[r²SCAN] CsKLiInCl₆ [No. 156] (remark: doubtful: two programs disagree under PBEsol): max. Γ phonon freq. (computed cell) = 341.2 cm^-1
[r²SCAN] Mg2Hg2Se3S [Pm]: max. Γ phonon freq. (computed cell) = 334.0 cm^-1, E_mix (ref. MgHgSe₂ and MgHgS₂, both Pmn21) = 14.43 meV/atom
[r²SCAN] Lu₃InO₄F₄ [No. 1]: max. Γ phonon freq. (computed cell) = 633.9 cm^-1, E_mix (ref. InOF and LuOF, both P21/c) = 12.72 meV/atom
[AM05] ZnHgO₂ [No. 15]: max. Γ phonon freq. (computed cell) = 583.0 cm^-1